Computed values

[r²SCAN+rVV10] a parallel bilayer of Sb2Te3 midway between AbCaB CaBcA and AbCaB AbCaB stacking, sites lettered from the bottom, anions in capitals (remark: not checked against measurements): energy relative to AbCaB CaBcA stacking = 39.02 meV per unit cell, spacing of the atomic planes bounding the van der Waals gap = 3.263 Å